CH3C(C)C(CH)O(ads) → CH3C(C)CO(ads) + CH(ads) on Ru(0001) by rev-vdW-DF2 => C-C distance in the transition state (breaking bond) 1.88 Å, magnitude of the transition state's imaginary frequency (rigid slab) 340 cm-1, net Bader charge on the adsorbate in the transition state -1.05 e, zero-point correction to the forward barrier -0.04 eV
CCCCC* → CCCC* + C* on Rh(211) by rev-vdW-DF2 => C-C distance in the transition state (breaking bond) 1.98 Å, magnitude of the transition state's imaginary frequency (rigid slab) 569 cm-1, net Bader charge on the adsorbate in the transition state -1.27 e, zero-point correction to the forward barrier -0.08 eV
CH3CH(ads) → CH3(ads) + CH(ads) on Ir(211) by rev-vdW-DF2 => C-C distance in the transition state (breaking bond) 1.94 Å, magnitude of the transition state's imaginary frequency (rigid slab) 384 cm-1, net Bader charge on the adsorbate in the transition state -0.18 e, zero-point correction to the forward barrier -0.07 eV
C2H5(ads) → CH3(ads) + CH2(ads) on Mo(110) by rev-vdW-DF2 => C-C distance in the transition state (breaking bond) 2.16 Å, magnitude of the transition state's imaginary frequency (rigid slab) 567 cm-1, net Bader charge on the adsorbate in the transition state -0.78 e, zero-point correction to the forward barrier -0.14 eV